With PET-OMAD-S (machine-learned potential), we obtain for Te substituting for Sb (TeSb) in ordered AlAs<sub>0.6</sub>Sb<sub>0.4</sub> (C2) (1 out of 6) a substitution energy of -0.4 eV.